* orthorhombic SrLa$_{4}$PtSi$_{4}$ (space group Cmcm): r²SCAN average volume per atom 26.3 A^3/atom
* orthorhombic YbTaON$_{2}$ (space group Pnma): r²SCAN average volume per atom 12.0 A^3/atom